Simulation summary

- clean strained-Si (001) surface (2×1, −3.0% in-plane strain), reaction SiH3CH3(g) → SiH2CH3* + H* (dissociative adsorption) at the two atoms of one dimer (bare Si and bare Si), surface cell area 2.22 nm²: transition-state theory on r²SCAN+rVV10 (remark: this method missed its lab check on barriers) log10 of the rate of crossing the barrier in s⁻¹ (from the gas at 1 Torr, per free site, 400 °C) 3.4, log10 of the rate of crossing the barrier in s⁻¹ (from the gas at 1 Torr, per free site, 600 °C) 3.1, log10 of the rate of crossing the barrier in s⁻¹ (from the gas at 1 Torr, per free site, 800 °C) 3.0, log10 of the rate of crossing the barrier in s⁻¹ (from the gas at 1 Torr, per free site, 1000 °C) 2.9, log10 of the rate constant of crossing the barrier in s⁻¹ (from the adsorbed state, 400 °C) 10.0, log10 of the rate constant of crossing the barrier in s⁻¹ (from the adsorbed state, 600 °C) 10.5
- CH₃CH₂CH₂CH₃(ads) → CH₃CH₂CH₂CH₂(ads) + H(ads) on IrAl(110) with mixed Al/Ir termination: RPBE//rev-vdW-DF2 (remark: the reactant is unbound in this method, so this means little) activation barrier from the adsorbed reactant 0.85 eV
- amorphous In-Ga-Zn oxide (In:Ga:Zn = 4:1:1), O atom (bonded to 3 In and 1 Zn; 3.05 Å from the defect) at interstitial H (charge -1; as a hydroxyl; nearest metals In at 2.4 Å, Zn at 2.5 Å, In at 2.5 Å, In at 2.8 Å and In at 2.9 Å): HSE06 on r²SCAN geometries (remark: such values missed their lab check; a learned potential made the glass; metals trap two of the electrons, and in HSE06 such forms are almost never as stable as charge +1; includes a lasting rearrangement of the glass) quadrupole coupling C_Q of ¹⁷O 1.33 MHz
- the gas-phase ligand exchange TaBr5 + SiH2Cl2 → TaHBr4 + SiHBrCl2: ωB97X-D3(BJ) activation entropy at 298 K and 1 bar (from separated reactants, singlet path) -178.1 J/(mol K), zero-point contribution to the activation enthalpy (from separated reactants, singlet path) 3.5 kJ/mol